Calculated properties

PBE0@PBE predicts that ordered In₀.₂₅Ga₀.₇₅P in R3m has a computed widest gap near the Fermi level of 2.588 eV and a computed gap between filled and empty levels of 2.588 eV.
PBEsol gives SiGe7 in P-43m a volume of 22.6 Å³ per atom.
revPBE+D3(BJ) predicts that a (101̄0)-oriented In₆SbAs₂P₃ surface in P31m (13.0-Å-thick slab) (remark: doubtful: it includes the strain energy of another functional's geometry) has a surface energy of 0.74 J/m².
PBEsol gives a neutral W vacancy in WMoSSe3 in P3m1 (under -2% of biaxial strain in the (0001) plane, 24-atom cell) (remark: doubtful: the moment doesn't fit the electron count, so bands are partly filled on this k-mesh) a net spin moment of the cell of 1.143 μB and a largest spin moment on one atom of 0.213 μB.